First-principles data

Crystal & Space group & Method & Result \\
\hline
ScAg3Zn8 & P3m1 & r²SCAN & ħω_p 3.91 eV; rms Fermi velocity ⟨v_F²⟩^(1/2) 5.01 ×10⁵ m/s; resistivity–mean free path product (ρλ) 17.3 ×10⁻¹⁶ Ω m²; lowest Drude plasma frequency 3.48 eV; maximum Drude plasma frequency 4.65 eV; product of bulk resistivity and mean free path (ρ0λ) along the optimal axis 13.2 ×10⁻¹⁶ Ω m² \\
Sr5In4Sn & P4/mmm & r²SCAN & ħω_p 4.88 eV; rms Fermi velocity ⟨v_F²⟩^(1/2) 7.90 ×10⁵ m/s; resistivity–mean free path product (ρλ) 17.0 ×10⁻¹⁶ Ω m²; lowest Drude plasma frequency 3.80 eV; maximum Drude plasma frequency 5.34 eV; product of bulk resistivity and mean free path (ρ0λ) along the optimal axis 14.5 ×10⁻¹⁶ Ω m² \\
CrRu5Ir6 & Cmmm & r²SCAN & ħω_p 4.69 eV; rms Fermi velocity ⟨v_F²⟩^(1/2) 3.68 ×10⁵ m/s; resistivity–mean free path product (ρλ) 9.21 ×10⁻¹⁶ Ω m²; lowest Drude plasma frequency 4.39 eV; maximum Drude plasma frequency 4.97 eV; product of bulk resistivity and mean free path (ρ0λ) along the optimal axis 8.52 ×10⁻¹⁶ Ω m² \\
La2CuZn5 & Cmcm & r²SCAN & ħω_p 3.22 eV; rms Fermi velocity ⟨v_F²⟩^(1/2) 3.29 ×10⁵ m/s; resistivity–mean free path product (ρλ) 16.8 ×10⁻¹⁶ Ω m²; lowest Drude plasma frequency 2.47 eV; maximum Drude plasma frequency 3.78 eV; product of bulk resistivity and mean free path (ρ0λ) along the optimal axis 12.2 ×10⁻¹⁶ Ω m² \\
tetragonal ZnCu2Ir & I-4m2 & r²SCAN & ħω_p 5.49 eV; rms Fermi velocity ⟨v_F²⟩^(1/2) 5.64 ×10⁵ m/s; resistivity–mean free path product (ρλ) 9.68 ×10⁻¹⁶ Ω m²; lowest Drude plasma frequency 5.40 eV; maximum Drude plasma frequency 5.66 eV; product of bulk resistivity and mean free path (ρ0λ) along the optimal axis 9.06 ×10⁻¹⁶ Ω m² \\
SrFeGe & P4/nmm & r2SCAN+rVV10 & ħω_p 0.58 eV; rms Fermi velocity ⟨v_F²⟩^(1/2) 2.32 ×10⁵ m/s; resistivity–mean free path product (ρλ) 388 ×10⁻¹⁶ Ω m²; lowest Drude plasma frequency 0.26 eV; maximum Drude plasma frequency 0.69 eV; product of bulk resistivity and mean free path (ρ0λ) along the optimal axis 286 ×10⁻¹⁶ Ω m² \\
MgIrZnSi & P-6m2 & r²SCAN & ħω_p 5.49 eV; rms Fermi velocity ⟨v_F²⟩^(1/2) 10.7 ×10⁵ m/s; resistivity–mean free path product (ρλ) 18.1 ×10⁻¹⁶ Ω m²; lowest Drude plasma frequency 1.25 eV; maximum Drude plasma frequency 6.66 eV; product of bulk resistivity and mean free path (ρ0λ) along the optimal axis 12.3 ×10⁻¹⁶ Ω m² \\
tetragonal Ir5CrP & P4/mmm & r²SCAN & ħω_p 5.03 eV; rms Fermi velocity ⟨v_F²⟩^(1/2) 5.07 ×10⁵ m/s; resistivity–mean free path product (ρλ) 10.8 ×10⁻¹⁶ Ω m²; lowest Drude plasma frequency 4.59 eV; maximum Drude plasma frequency 5.23 eV; product of bulk resistivity and mean free path (ρ0λ) along the optimal axis 9.91 ×10⁻¹⁶ Ω m² \\
hexagonal ScTe & P63/mmc & r²SCAN & ħω_p 2.26 eV; rms Fermi velocity ⟨v_F²⟩^(1/2) 2.82 ×10⁵ m/s; resistivity–mean free path product (ρλ) 31.0 ×10⁻¹⁶ Ω m²; lowest Drude plasma frequency 1.73 eV; maximum Drude plasma frequency 2.49 eV; product of bulk resistivity and mean free path (ρ0λ) along the optimal axis 27.3 ×10⁻¹⁶ Ω m² \\
monoclinic PaCaRa2O6 & C2/m & r²SCAN & ħω_p 1.23 eV; rms Fermi velocity ⟨v_F²⟩^(1/2) 1.27 ×10⁵ m/s; resistivity–mean free path product (ρλ) 44.9 ×10⁻¹⁶ Ω m²; lowest Drude plasma frequency 1.12 eV; maximum Drude plasma frequency 1.28 eV; product of bulk resistivity and mean free path (ρ0λ) along the optimal axis 41.8 ×10⁻¹⁶ Ω m² \\
TiVMn & Imma & r²SCAN & ħω_p 2.78 eV; rms Fermi velocity ⟨v_F²⟩^(1/2) 3.21 ×10⁵ m/s; resistivity–mean free path product (ρλ) 23.5 ×10⁻¹⁶ Ω m²; lowest Drude plasma frequency 2.38 eV; maximum Drude plasma frequency 2.99 eV; product of bulk resistivity and mean free path (ρ0λ) along the optimal axis 20.3 ×10⁻¹⁶ Ω m² \\
triclinic AuAsTe & P-1 & r2SCAN+rVV10 & ħω_p 3.99 eV; rms Fermi velocity ⟨v_F²⟩^(1/2) 6.85 ×10⁵ m/s; resistivity–mean free path product (ρλ) 22.9 ×10⁻¹⁶ Ω m²; lowest Drude plasma frequency 1.90 eV; maximum Drude plasma frequency 5.70 eV; product of bulk resistivity and mean free path (ρ0λ) along the optimal axis 11.8 ×10⁻¹⁶ Ω m² \\
tetragonal AuPd4Sr2Ge3 & P-4m2 & r²SCAN & ħω_p 4.60 eV; rms Fermi velocity ⟨v_F²⟩^(1/2) 6.06 ×10⁵ m/s; resistivity–mean free path product (ρλ) 14.5 ×10⁻¹⁶ Ω m²; lowest Drude plasma frequency 3.16 eV; maximum Drude plasma frequency 5.18 eV; product of bulk resistivity and mean free path (ρ0λ) along the optimal axis 11.5 ×10⁻¹⁶ Ω m² \\
Ba3CaZn3 & Cmcm & r²SCAN & ħω_p 2.24 eV; rms Fermi velocity ⟨v_F²⟩^(1/2) 2.70 ×10⁵ m/s; resistivity–mean free path product (ρλ) 29.3 ×10⁻¹⁶ Ω m²; lowest Drude plasma frequency 1.84 eV; maximum Drude plasma frequency 2.47 eV; product of bulk resistivity and mean free path (ρ0λ) along the optimal axis 24.0 ×10⁻¹⁶ Ω m² \\
orthorhombic Sn3Zn8Ca3 & Immm & r²SCAN & ħω_p 4.61 eV; rms Fermi velocity ⟨v_F²⟩^(1/2) 6.80 ×10⁵ m/s; resistivity–mean free path product (ρλ) 16.8 ×10⁻¹⁶ Ω m²; lowest Drude plasma frequency 3.36 eV; maximum Drude plasma frequency 5.46 eV; product of bulk resistivity and mean free path (ρ0λ) along the optimal axis 12.2 ×10⁻¹⁶ Ω m² \\
SmNiSi2 & Cmcm & r²SCAN & ħω_p 4.67 eV; rms Fermi velocity ⟨v_F²⟩^(1/2) 6.03 ×10⁵ m/s; resistivity–mean free path product (ρλ) 14.6 ×10⁻¹⁶ Ω m²; lowest Drude plasma frequency 3.71 eV; maximum Drude plasma frequency 5.19 eV; product of bulk resistivity and mean free path (ρ0λ) along the optimal axis 12.3 ×10⁻¹⁶ Ω m² \\
rhombohedral La2SrP & R-3m & r2SCAN+rVV10 & ħω_p 1.86 eV; rms Fermi velocity ⟨v_F²⟩^(1/2) 2.06 ×10⁵ m/s; resistivity–mean free path product (ρλ) 31.7 ×10⁻¹⁶ Ω m²; lowest Drude plasma frequency 1.16 eV; maximum Drude plasma frequency 2.13 eV; product of bulk resistivity and mean free path (ρ0λ) along the optimal axis 25.2 ×10⁻¹⁶ Ω m² \\
tetragonal Al3Ru4Cr & I4/mmm & r²SCAN & ħω_p 3.67 eV; rms Fermi velocity ⟨v_F²⟩^(1/2) 3.89 ×10⁵ m/s; resistivity–mean free path product (ρλ) 16.0 ×10⁻¹⁶ Ω m²; lowest Drude plasma frequency 2.76 eV; maximum Drude plasma frequency 4.04 eV; product of bulk resistivity and mean free path (ρ0λ) along the optimal axis 14.0 ×10⁻¹⁶ Ω m² \\
orthorhombic Cu4DyBa2O8 & Cmmm & r²SCAN & ħω_p 2.38 eV; rms Fermi velocity ⟨v_F²⟩^(1/2) 4.45 ×10⁵ m/s; resistivity–mean free path product (ρλ) 40.0 ×10⁻¹⁶ Ω m²; lowest Drude plasma frequency 0.53 eV; maximum Drude plasma frequency 3.95 eV; product of bulk resistivity and mean free path (ρ0λ) along the optimal axis 15.1 ×10⁻¹⁶ Ω m² \\
Sc4Ga2Al5 & P2/m & r²SCAN & ħω_p 3.50 eV; rms Fermi velocity ⟨v_F²⟩^(1/2) 4.18 ×10⁵ m/s; resistivity–mean free path product (ρλ) 18.1 ×10⁻¹⁶ Ω m²; lowest Drude plasma frequency 2.98 eV; maximum Drude plasma frequency 4.19 eV; product of bulk resistivity and mean free path (ρ0λ) along the optimal axis 14.0 ×10⁻¹⁶ Ω m² \\
cubic Ru7Hf4Si6 & Im-3m & r²SCAN & ħω_p 1.17 eV; rms Fermi velocity ⟨v_F²⟩^(1/2) 1.41 ×10⁵ m/s; resistivity–mean free path product (ρλ) 53.8 ×10⁻¹⁶ Ω m² \\
cubic FeMnTiSi & F-43m & r²SCAN & ħω_p 2.85 eV; rms Fermi velocity ⟨v_F²⟩^(1/2) 2.17 ×10⁵ m/s; resistivity–mean free path product (ρλ) 14.0 ×10⁻¹⁶ Ω m²; spin polarization of the current -98 % \\
hexagonal Fe3MnZr2 & P63/mmc & r²SCAN & ħω_p 2.52 eV; rms Fermi velocity ⟨v_F²⟩^(1/2) 3.17 ×10⁵ m/s; resistivity–mean free path product (ρλ) 26.2 ×10⁻¹⁶ Ω m²; lowest Drude plasma frequency 2.39 eV; maximum Drude plasma frequency 2.75 eV; product of bulk resistivity and mean free path (ρ0λ) along the optimal axis 20.4 ×10⁻¹⁶ Ω m² \\
hexagonal AlSc4N3 & P63/mmc & r²SCAN & ħω_p 3.72 eV; rms Fermi velocity ⟨v_F²⟩^(1/2) 5.32 ×10⁵ m/s; resistivity–mean free path product (ρλ) 19.6 ×10⁻¹⁶ Ω m²; lowest Drude plasma frequency 1.08 eV; maximum Drude plasma frequency 4.50 eV; product of bulk resistivity and mean free path (ρ0λ) along the optimal axis 13.6 ×10⁻¹⁶ Ω m² \\
tetragonal AlGa2Ta & I4/mmm & r²SCAN & ħω_p 2.10 eV; rms Fermi velocity ⟨v_F²⟩^(1/2) 4.14 ×10⁵ m/s; resistivity–mean free path product (ρλ) 50.7 ×10⁻¹⁶ Ω m²; lowest Drude plasma frequency 1.73 eV; maximum Drude plasma frequency 2.68 eV; product of bulk resistivity and mean free path (ρ0λ) along the optimal axis 31.4 ×10⁻¹⁶ Ω m² \\
hexagonal TiHfCSe & P-6m2 & r²SCAN & ħω_p 2.69 eV; rms Fermi velocity ⟨v_F²⟩^(1/2) 4.20 ×10⁵ m/s; resistivity–mean free path product (ρλ) 33.9 ×10⁻¹⁶ Ω m²; lowest Drude plasma frequency 2.27 eV; maximum Drude plasma frequency 2.88 eV; product of bulk resistivity and mean free path (ρ0λ) along the optimal axis 28.7 ×10⁻¹⁶ Ω m² \\
tetragonal ordered Mg0.5Zn0.5Ga3 & P4/mmm & r²SCAN & ħω_p 9.30 eV; rms Fermi velocity ⟨v_F²⟩^(1/2) 13.8 ×10⁵ m/s; resistivity–mean free path product (ρλ) 8.18 ×10⁻¹⁶ Ω m²; lowest Drude plasma frequency 8.96 eV; maximum Drude plasma frequency 9.47 eV; product of bulk resistivity and mean free path (ρ0λ) along the optimal axis 7.90 ×10⁻¹⁶ Ω m² \\
rhombohedral HfScPTe & R3m & r²SCAN & ħω_p 1.05 eV; rms Fermi velocity ⟨v_F²⟩^(1/2) 2.84 ×10⁵ m/s; resistivity–mean free path product (ρλ) 136 ×10⁻¹⁶ Ω m²; lowest Drude plasma frequency 0.81 eV; maximum Drude plasma frequency 1.15 eV; product of bulk resistivity and mean free path (ρ0λ) along the optimal axis 115 ×10⁻¹⁶ Ω m² \\
rhombohedral InAu2Ge & R-3m & r²SCAN & ħω_p 8.96 eV; rms Fermi velocity ⟨v_F²⟩^(1/2) 12.7 ×10⁵ m/s; resistivity–mean free path product (ρλ) 8.01 ×10⁻¹⁶ Ω m²; lowest Drude plasma frequency 8.28 eV; maximum Drude plasma frequency 9.28 eV; product of bulk resistivity and mean free path (ρ0λ) along the optimal axis 7.52 ×10⁻¹⁶ Ω m² \\
Ba2In3Bi5 & Ibam & r2SCAN+rVV10 & ħω_p 2.34 eV; rms Fermi velocity ⟨v_F²⟩^(1/2) 4.75 ×10⁵ m/s; resistivity–mean free path product (ρλ) 47.3 ×10⁻¹⁶ Ω m²; lowest Drude plasma frequency 0.76 eV; maximum Drude plasma frequency 3.51 eV; product of bulk resistivity and mean free path (ρ0λ) along the optimal axis 22.5 ×10⁻¹⁶ Ω m² \\
hexagonal Co12Mg2As7 & P-6 & r²SCAN & ħω_p 1.49 eV; rms Fermi velocity ⟨v_F²⟩^(1/2) 2.18 ×10⁵ m/s; resistivity–mean free path product (ρλ) 53.3 ×10⁻¹⁶ Ω m²; lowest Drude plasma frequency 0.98 eV; maximum Drude plasma frequency 2.17 eV; product of bulk resistivity and mean free path (ρ0λ) along the optimal axis 27.1 ×10⁻¹⁶ Ω m² \\
orthorhombic BiInTi & Ima2 & r²SCAN & ħω_p 3.06 eV; rms Fermi velocity ⟨v_F²⟩^(1/2) 3.65 ×10⁵ m/s; resistivity–mean free path product (ρλ) 20.5 ×10⁻¹⁶ Ω m²; lowest Drude plasma frequency 2.55 eV; maximum Drude plasma frequency 3.47 eV; product of bulk resistivity and mean free path (ρ0λ) along the optimal axis 16.3 ×10⁻¹⁶ Ω m² \\